DFT results

ScTaN2 [P6_3/mmc] by DFT (r2SCAN) → Sc 3d PDOS per atom integrated over occupied states 1.5, centre of gravity of the occupied Sc 3d states with respect to the Fermi energy -5.22 eV, Ta 5d PDOS per atom integrated over occupied states 3.3, centre of gravity of the occupied Ta 5d states with respect to the Fermi energy -4.39 eV, N 2p PDOS per atom integrated over occupied states 4.2, centre of gravity of the occupied N 2p states with respect to the Fermi energy -5.70 eV
SrMn2Cl6 [P-31m] by hybrid DFT (HSE06) → calculated VBM–CBM gap 5.25 eV
CsRh5S8 [C2/m] by DFT (r2SCAN) → distance to the convex hull 0.0 meV atom⁻¹, cohesion energy 4.39 eV atom⁻¹, ρ 5.60 g/cm³
Hf5AuSb3 [P63/mcm] by DFT (r2SCAN) → nearest-neighbour Hf–Au distance 2.80 angstrom, shortest Hf–Hf bond length 2.90 angstrom, nearest-neighbour Hf–Sb distance 2.94 angstrom